{"formula": "Zn₂Cu₂Mg₃P₄", "sg": "P3̄m1, #164", "case": "C on the P site (3-fold site), 1 in 12", "xc": "HSE", "mean density of states in a window of roughly ±0.4 eV centred on E_F [states/eV per atom]": 0.082}
{"formula": "InIrCa₂N", "sg": "P4/mmm, #123", "case": "Rh on the Ir site, 1 in 6", "xc": "GGA-PBEsol", "mean density of states in a window of roughly ±0.4 eV centred on E_F [states/eV per atom]": 0.447}
{"formula": "rutile-type RuO₂", "case": "P on the Ru site, 25% P", "xc": "HSE", "mean density of states in a window of roughly ±0.4 eV centred on E_F [states/eV per atom]": 0.162}
{"formula": "ZrLa₃O", "sg": "Pm3̄m, #221", "xc": "GGA-PBEsol", "mean density of states in a window of roughly ±0.4 eV centred on E_F [states/eV per atom]": 1.011}
{"formula": "Al₇Ni₄Co₃", "sg": "P4mm, #99", "case": "Fe on the Al site (site 1 of 7), 14.3% Fe", "xc": "v2-sregTM", "remark": "doubtful: the cells may be in different spin or electronic states, so their differences needn't come from the stated change", "mean density of states in a window of roughly ±0.4 eV centred on E_F [states/eV per atom]": 0.583, "M_tot per cell [μ_B]": 4.598}
{"formula": "Pt2Si3", "sg": "P63/mmc", "xc": "HSE12s", "mean density of states in a window of roughly ±0.4 eV centred on E_F [states/eV per atom]": 0.215}
{"formula": "Ti₃SiGe₂", "sg": "P6₃/mmc, #194", "case": "Nb on the Ti site (next to 6 Ge), 1 in 18", "xc": "HSE", "mean density of states in a window of roughly ±0.4 eV centred on E_F [states/eV per atom]": 0.273}
{"formula": "MnAl12", "sg": "Im-3", "case": "Co substituting for Al, 4.17% Co", "xc": "HSE", "mean density of states in a window of roughly ±0.4 eV centred on E_F [states/eV per atom]": 0.348}
{"formula": "IrThSi₃", "sg": "I4mm, #107", "case": "neutral Si antisite on the Ir site, 25-atom cell", "xc": "TASK", "mean density of states in a window of roughly ±0.4 eV centred on E_F [states/eV per atom]": 0.364}
{"formula": "Ag₅Pt₃", "sg": "R3̄m, #166", "case": "neutral H interstitial, 32-atom cell", "xc": "WC", "mean density of states in a window of roughly ±0.4 eV centred on E_F [states/eV per atom]": 0.402}
{"formula": "L12 Pt₃Mn", "case": "Sn on the Pt site, 1 in 24", "xc": "HSE", "mean density of states in a window of roughly ±0.4 eV centred on E_F [states/eV per atom]": 0.450, "DOS spin polarization near E_F [%]": 5.29, "M_tot per cell [μ_B]": 39.6, "largest on-site spin moment [μ_B]": 4.367}
{"formula": "Ga₄Zn₃PtSr₂", "sg": "C222, #21", "xc": "BEEF-vdW", "mean density of states in a window of roughly ±0.4 eV centred on E_F [states/eV per atom]": 0.431}
{"formula": "Y₅CN₄", "sg": "R3̄m, #166", "case": "neutral native C interstitial, 30-atom cell", "xc": "HSE03", "mean density of states in a window of roughly ±0.4 eV centred on E_F [states/eV per atom]": 0.093}
{"formula": "Al₁₂CoMn", "sg": "Amm2, #38", "case": "neutral missing Al atom (next to 10 Al and 1 Co), 28-atom cell", "xc": "HSE", "mean density of states in a window of roughly ±0.4 eV centred on E_F [states/eV per atom]": 0.215}
{"formula": "Cu₄La₂MgSi₃", "sg": "P4̄m2, #115", "case": "Hg on the Mg site, 1 in 4", "xc": "HSE", "mean density of states in a window of roughly ±0.4 eV centred on E_F [states/eV per atom]": 0.346}
{"formula": "Zn₂Ru₂YC", "sg": "P4/mmm, #123", "case": "In on the Zn site, 12.5% In", "xc": "HSE", "mean density of states in a window of roughly ±0.4 eV centred on E_F [states/eV per atom]": 0.303}
{"formula": "Nb₂PtSe₆", "sg": "C2/m, #12", "xc": "rVV10", "mean density of states in a window of roughly ±0.4 eV centred on E_F [states/eV per atom]": 0.237}
{"formula": "Ga₂Rh₂Sr", "sg": "I4/mmm, #139", "case": "neutral missing Sr atom, 25-atom cell", "xc": "HSE", "mean density of states in a window of roughly ±0.4 eV centred on E_F [states/eV per atom]": 0.201}
{"formula": "Al₁₁Re₄", "sg": "P1̄, #2", "case": "Ge on the Al site (site 2 of 6), 9.09% Ge", "xc": "BEEF-vdW", "mean density of states in a window of roughly ±0.4 eV centred on E_F [states/eV per atom]": 0.137}
{"formula": "Fe2Si", "sg": "P-3m1", "xc": "r²SCAN", "remark": "doubtful", "mean density of states in a window of roughly ±0.4 eV centred on E_F [states/eV per atom]": 0.416, "DOS spin polarization near E_F [%]": 40.49, "largest on-site spin moment [μ_B]": 2.767}
{"formula": "Sr₄SbTe₃", "sg": "Pm3̄m, #221", "case": "Sn on the Sb site, 1 in 4", "xc": "BEEF-vdW", "mean density of states in a window of roughly ±0.4 eV centred on E_F [states/eV per atom]": 0.528}
{"formula": "Fe₈Mn₃Si₅", "sg": "Pm3̄m, #221", "case": "Ge on the Si site (site 3 of 3), 10% Ge", "xc": "r²SCAN", "mean density of states in a window of roughly ±0.4 eV centred on E_F [states/eV per atom]": 0.539, "DOS spin polarization near E_F [%]": 89.68, "M_tot per cell [μ_B]": 18, "largest on-site spin moment [μ_B]": 3.015}
{"formula": "HgPd₅Se", "sg": "P4/mmm, #123", "case": "Cl on the Se site, 1 in 4", "xc": "r²SCAN", "mean density of states in a window of roughly ±0.4 eV centred on E_F [states/eV per atom]": 0.427}
{"formula": "Au₄MgSr₂Si₃", "sg": "P4̄m2, #115", "case": "Ni on the Si site (4-fold site), 1 in 12", "xc": "r²SCAN+rVV10", "mean density of states in a window of roughly ±0.4 eV centred on E_F [states/eV per atom]": 0.418}